Mg4La2PdAu (Amm2)
functional: PBEsol
DOS within ~0.4 eV of E$_{F}$: 0.617 states/eV per atom

ordered LaGa$_{0.5}$Al$_{2.5}$ (Amm2, orthorhombic), substitutional Si impurity at the Ga site, on 1 of 4 sublattice sites
functional: vdW-DF3-opt2
DOS within ~0.4 eV of E$_{F}$: 0.326 states/eV per atom

Sc6PtCu5 (Cmmm), (010) surface, 6.8 Å film
functional: rMS-RPBEl
remark: doubtful: it includes the strain energy of another functional's geometry
γ$_{surf}$: 1.37 J/m^2

CdGaSbS (R3m), Pb substituting for Ga, 1 in 7
functional: HSE06
computed maximum gap around the Fermi energy: 0.547 eV
computed E$_{LUMO}$ − E$_{HOMO}$: 0.000 eV

Zn$_{2}$PdY$_{3}$ (P4/mmm, tetragonal), (110) surface, slab thickness = 9.9 Å
functional: SG4
computed bandgap: 0.00 eV

IrTiSi (Pnma, orthorhombic)
functional: HSE06
DOS within ~0.4 eV of E$_{F}$: 0.484 states/eV per atom

SnInPt$_{2}$Ba (P$\bar{1}$, triclinic), neutral interstitial C atom, 30-atom supercell
functional: HSE06
DOS within ~0.4 eV of E$_{F}$: 0.449 states/eV per atom

Ga$_{2}$NiCoIr$_{2}$FeHf (I2$_{1}$2$_{1}$2$_{1}$, orthorhombic)
functional: MACE-MPA-0 (machine-learned potential)
shear modulus (VRH average): 62.66 GPa
modulus of elasticity (Hill average): 170.1 GPa
frequency of the highest optical mode at Γ in the computed cell: 230.9 1/cm
HfFeIr$_{2}$Co$_{2}$Ga$_{2}$–HfFeIr$_{2}$Ni$_{2}$Ga$_{2}$ mixing energy (P$\bar{4}$m2 endmembers as reference): 4.365 meV per atom
Poisson's ratio (Voigt–Reuss–Hill average): 0.357
longitudinal acoustic velocity (polycrystalline average): 4.673 km/s

YSi$_{2}$ (P6/mmm, hexagonal), substitutional Pd impurity at the Si site, on 1 of 16 sublattice sites
functional: r2SCAN
substitutional energy: -3.03 eV

AgMo$_{5}$ (C2/m, monoclinic)
functional: BEEF-vdW
remark: doubtful: it includes the strain energy of another functional's geometry
formation energy: 0.32 eV atom⁻¹

Al$_{4}$AuCuCo$_{4}$Ir$_{2}$Mn$_{4}$ (I$\bar{4}$2m, tetragonal)
functional: PBEsol
magnetic moment per atom: 1.07 μB/atom

Au8Al (I4/mmm), (101) surface, 7.2 Å film
functional: SevenNet-l3i5 (machine-learned potential)
γ$_{surf}$: 0.76 J/m^2

GaKPH (P3m1, trigonal)
functional: HSE06
formation energy: -0.45 eV atom⁻¹

SrPdAg4 (P-6m2)
functional: SOGGA11
DOS within ~0.4 eV of E$_{F}$: 0.307 states/eV per atom

Cd$_{2}$BeTe$_{3}$ (Cmc2$_{1}$, orthorhombic)
functional: HSE06
electron effective mass m*: 0.14 mₑ

NiMnS$_{2}$O$_{8}$ (P$\bar{3}$m1, trigonal)
functional: HSE06
magnetic moment per atom: 0.58 μB/atom

ordered In$_{0.125}$Al$_{0.875}$N (Pm, monoclinic), substitutional Si impurity at the N site (site 5 of 8), on 1 of 16 sublattice sites
functional: r2SCAN
substitutional energy: 8.84 eV

MoSSe, substitutional P impurity at the S site in a sheet, on 1 of 12 sublattice sites
functional: PBEsol
substitutional energy: 1.94 eV

HCdOF (Pmn2$_{1}$, orthorhombic), (100) surface, slab thickness = 12.1 Å
functional: HSE06
γ$_{surf}$: 0.61 J/m^2

Hg$_{3}$ZnBeTe$_{5}$ (Pm, monoclinic)
functional: HSE06
E$_{onset}$ (α = 10 μm⁻¹): 2.176 eV
reflectance at 589 nm: 31.28 %
index of refraction at 589 nm: 3.477
imaginary part of the refractive index at 589 nm: 0.442
index of refraction at 193 nm: 1.949
imaginary part of the refractive index at 193 nm: 2.180

Nb$_{2}$Ti$_{3}$ (I4/mmm, tetragonal)
functional: OFR2
remark: doubtful: it includes the strain energy of another functional's geometry
formation energy: 0.08 eV atom⁻¹

GaAuBa (P2$_{1}$3, cubic), (001) surface, slab thickness = 6.9 Å
functional: HSE06
E$_{vac}$ − E$_{VBM}$: 2.83 eV

CuNiLa$_{2}$Ge$_{2}$ (P$\bar{6}$m2, hexagonal), (11$\bar{2}$0) surface, slab thickness = 6.2 Å
functional: r2SCAN
γ$_{surf}$: 1.35 J/m^2

Sc2GaAlO6 (R-3)
functional: MS0
remark: doubtful
electron effective mass m*: 1.90 mₑ